First-principles data

crystal & space group & theory & result \\
\hline
Mg$_{2}$ZnAl$_{2}$ & P4/mbm & r2SCAN & quadrupole coupling size (Zn) 19.0 MHz; highest NQR line (Zn) 5.69 MHz; field gradient Vzz (Al) -0.68 ×10²¹ V/m²; field gradient's asymmetry (Al) 0.21; quadrupole coupling size (Al) 2.40 MHz; highest NQR line (Al) 0.715 MHz \\
CsKUS$_{3}$ & C2/c & r2SCAN+rVV10 & quadrupole coupling size (K) 2.39 MHz; highest NQR line (K) 1.25 MHz \\
MgBrCl & C2/m & r2SCAN+rVV10 & quadrupole coupling size (Br) 16.2 MHz; highest NQR line (Br) 9.25 MHz; field gradient Vzz (Cl) -2.73 ×10²¹ V/m²; field gradient's asymmetry (Cl) 0.34; quadrupole coupling size (Cl) 5.39 MHz; highest NQR line (Cl) 2.75 MHz \\
ordered Ba$_{0.2}$Sr$_{0.4}$Ca$_{0.4}$ & P4/mbm & r2SCAN & quadrupole coupling size (Sr) 14.3 MHz; highest NQR line (Sr) 2.33 MHz; field gradient Vzz (Ca) -0.30 ×10²¹ V/m²; field gradient's asymmetry (Ca) 0.02; quadrupole coupling size (Ca) 0.299 MHz; highest NQR line (Ca) 0.064 MHz \\
CaCuZn & Pnma & r2SCAN & quadrupole coupling size (Cu) 9.55 MHz; highest NQR line (Cu) 4.79 MHz; field gradient Vzz (Zn) 1.41 ×10²¹ V/m²; field gradient's asymmetry (Zn) 0.23; quadrupole coupling size (Zn) 4.15 MHz; highest NQR line (Zn) 1.23 MHz \\
Na3VO3S & R3c & r2SCAN & quadrupole coupling size (V) 6.13 MHz; highest NQR line (V) 1.31 MHz; field gradient Vzz (O) -1.46 ×10²¹ V/m²; field gradient's asymmetry (O) 0.78; quadrupole coupling size (O) 0.902 MHz; highest NQR line (O) 0.247 MHz \\
Y8GeAs3Se4 & R-3m & r2SCAN & quadrupole coupling size (As) 10.1 MHz; highest NQR line (As) 5.31 MHz \\
BaMg$_{4}$Si$_{3}$ & P4/mmm & r2SCAN & quadrupole coupling size (Mg) 1.21 MHz; highest NQR line (Mg) 0.348 MHz \\
Ba$_{2}$Cu$_{2}$Te$_{2}$S & C2/m & r2SCAN+rVV10 & quadrupole coupling size (Cu) 5.73 MHz; highest NQR line (Cu) 3.01 MHz; field gradient Vzz (Te) -17.4 ×10²¹ V/m²; field gradient's asymmetry (Te) 0.45; field gradient Vzz (S) 7.48 ×10²¹ V/m²; field gradient's asymmetry (S) 0.05 \\
Eu$_{4}$Bi$_{3}$ & I-43d & r2SCAN+rVV10 & quadrupole coupling size (Bi) 144 MHz; highest NQR line (Bi) 23.9 MHz \\
SrMgIrO$_{6}$ & P312 & r2SCAN & quadrupole coupling size (Mg) 1.26 MHz; highest NQR line (Mg) 0.379 MHz; field gradient Vzz (O) -6.79 ×10²¹ V/m²; field gradient's asymmetry (O) 0.74; quadrupole coupling size (O) 4.20 MHz; highest NQR line (O) 1.16 MHz \\
NbRuTe & R-3m & r2SCAN+rVV10 & quadrupole coupling size (Nb) 69.8 MHz; highest NQR line (Nb) 11.6 MHz; field gradient Vzz (Te) -8.72 ×10²¹ V/m²; field gradient's asymmetry (Te) 0.00 \\